Calculated properties

crystal & space group & case & theory & result \\
\hline
Hf₂As₂S & P3̄m1 & - & HSE06@PBE & calculated energy band gap 0.72 eV \\
SrCa₂F₆ & P3̄m1 & (0001) in-plane biaxial strain of -3.6% & HSE06@PBE & calculated direct gap Eg,dir 9.663 eV \\
Ga₃P₂Sb & I4̄m2 & - & PET-MAD-S 1.6+D3(BJ) (machine-learned potential) & mean atomic volume 22.5 A^3/atom \\
Ta₃NiAl₂C & Fd3̄m & - & DFT-PBE & net spin moment 0.00 μB per atom \\